Calculated properties

Zn at the Σ13 (431)[-111] symmetric tilt grain boundary in bcc Mo, substituting for Mo 1.7 Å from the boundary plane, one solute atom per 1.01 nm²
functional: r²SCAN
remark: this method missed its lab check
energy change on moving the solute from a substitutional site in bulk Mo to the segregation site: -0.19 eV